AuNiSn8 (C222) was studied in RPBE, where its DOS within ~0.2 eV of EF equals 0.381 states/eV per atom.